First-principles data

PET-OMAD-S (machine-learned potential) gives W7Mo (space group C2/m) ((001)-plane biaxial strain: +1%) an energy relative to the unstrained cell of 4.370 meV/atom and a mean in-plane stress, positive in tension of 4.435 GPa.

GGA-PBEsol gives InGa4AlN6 (space group P3m1) a volume of 11.9 Å³ per atom.

GGA-PBE predicts that Cd2Zn (space group I4/mmm) has a lowest optical phonon at the zone centre (negative if imaginary) of 60.42 cm⁻¹.

r2SCAN meta-GGA gives InGaAl2P3As (space group Pmm2) a calculated band gap of 1.74 eV.

DFT-LDA gives GeSi5N8 (space group I-4) (+1.5% biaxial strain in the (100) plane) a calculated smallest direct gap of 3.466 eV.

PET-OMat-S (machine-learned potential) gives Zn3HgSeTe3 (space group R3m) a volume of 29.8 Å³ per atom.

GGA-PBE gives Cu4In3Sn (space group Pmm2) (ε_[001] = +1.2%, uniaxial) a density of states within about 0.2 eV of the Fermi level of 0.324 states/eV per atom and a uniaxial stress, positive in tension of 1.236 GPa.

GGA-PBEsol gives SnSi4C5 (space group I-4) a lattice constant a of 7.079 Å, a lattice constant c of 4.493 Å, a density of 4.295 g/cm³ and a mean distance to the nearest neighbour of 1.912 Å.